{"compound": "Ni4V2Ge5", "space_group": "Ibam", "system": "+2% uniaxial strain along [100]", "method": "DFT (PBEsol)", "electronic density of states near the Fermi level (within about 0.4 eV) [states/eV per atom]": 0.705, "energy difference ΔE with respect to the unstrained lattice [meV per atom]": 3.221, "uniaxial tensile stress (negative in compression) [GPa]": 3.770}
{"compound": "CsUAuSe3", "space_group": "Cmcm", "method": "DFT-LDA", "electronic density of states near the Fermi level (within about 0.4 eV) [states/eV per atom]": 1.103, "spin polarization P close to the Fermi level [%]": 97.56, "maximum site-projected spin moment [μB]": 2.040}
{"compound": "InRhFeHf", "space_group": "P4/nmm, tetragonal", "method": "DFT (PBEsol)", "electronic density of states near the Fermi level (within about 0.4 eV) [states/eV per atom]": 0.387, "energy per atom referenced to the F-43m atomic arrangement [meV per atom]": -25.96}
{"compound": "ordered In0.875Al0.125Sb", "space_group": "Pmm2, orthorhombic", "system": "-4.5% uniaxial strain along [001], other dimensions held", "method": "r2SCAN meta-GGA", "remark": "doubtful: a control may not isolate what it is meant to, or may not be quite as described", "electronic density of states near the Fermi level (within about 0.4 eV) [states/eV per atom]": 0.395, "energy difference ΔE with respect to the unstrained lattice [meV per atom]": 10.55, "uniaxial tensile stress (negative in compression) [GPa]": -5.319}
{"compound": "NiAu5As", "space_group": "P4/mmm, tetragonal", "method": "HSE12s", "electronic density of states near the Fermi level (within about 0.4 eV) [states/eV per atom]": 0.384}
{"compound": "Ru4Fe5Si3", "space_group": "Imm2, orthorhombic", "system": "on the lattice of Fe5Co4Si3", "method": "DFT (PBEsol)", "electronic density of states near the Fermi level (within about 0.4 eV) [states/eV per atom]": 0.770, "spin polarization P close to the Fermi level [%]": 16.22, "maximum site-projected spin moment [μB]": 2.490}
{"compound": "Ni9Co2As", "space_group": "P4/mmm, tetragonal", "method": "DFT (PBEsol)", "electronic density of states near the Fermi level (within about 0.4 eV) [states/eV per atom]": 1.286, "spin polarization P close to the Fermi level [%]": -58.49, "maximum site-projected spin moment [μB]": 1.701}
{"compound": "ordered Ta0.5Nb0.5O2", "space_group": "Pmn21, orthorhombic", "system": "at 5 GPa", "method": "LAK", "electronic density of states near the Fermi level (within about 0.4 eV) [states/eV per atom]": 0.398}
{"compound": "MoCrSm2O8", "space_group": "I-4m2, tetragonal", "system": "+3% uniaxial strain along [001]", "method": "r2SCAN meta-GGA", "electronic density of states near the Fermi level (within about 0.4 eV) [states/eV per atom]": 0.629, "spin polarization P close to the Fermi level [%]": 98.39, "maximum site-projected spin moment [μB]": 5.099}
{"compound": "Al8Fe4Hf", "space_group": "I4/mmm, tetragonal", "system": "at 7.5 GPa", "method": "DFT-LDA", "electronic density of states near the Fermi level (within about 0.4 eV) [states/eV per atom]": 0.560, "spin polarization P close to the Fermi level [%]": -4.89, "maximum site-projected spin moment [μB]": 1.045, "magnetocrystalline anisotropy energy E_MCA (positive favors an easy axis) [meV per atom]": -0.129, "magnetocrystalline anisotropy energy density (positive for an easy axis) [MJ/m³]": -1.631, "orbital moment m_orb of the most strongly magnetic element [μB]": 0.024}
{"compound": "Cs2FeF6", "space_group": "P-3m1", "system": "no spin", "method": "TM", "electronic density of states near the Fermi level (within about 0.4 eV) [states/eV per atom]": 0.925}
{"compound": "ordered Mo0.25W0.75Co2", "space_group": "P-4m2, tetragonal", "method": "r2SCAN meta-GGA", "electronic density of states near the Fermi level (within about 0.4 eV) [states/eV per atom]": 1.037, "spin polarization P close to the Fermi level [%]": -30.14, "maximum site-projected spin moment [μB]": 1.909}
{"compound": "Ta10Si6C", "space_group": "P-31m, trigonal", "method": "vdW-DF3-opt1", "electronic density of states near the Fermi level (within about 0.4 eV) [states/eV per atom]": 0.425}
{"compound": "Pt5Cu7", "space_group": "Cm", "system": "+3% biaxial strain in the (001) plane", "method": "TM", "electronic density of states near the Fermi level (within about 0.4 eV) [states/eV per atom]": 0.652}
{"compound": "ordered In0.5Ga0.5As", "space_group": "R-3m, rhombohedral", "method": "DFT (PBEsol)", "electronic density of states near the Fermi level (within about 0.4 eV) [states/eV per atom]": 0.539, "energy per atom referenced to the P4/mmm atomic arrangement [meV per atom]": -31.64}
{"compound": "Pd2ScSb", "space_group": "Immm, orthorhombic", "method": "DFT (PBEsol)", "electronic density of states near the Fermi level (within about 0.4 eV) [states/eV per atom]": 0.284, "ΔE relative to Fm-3m [meV per atom]": -12.14}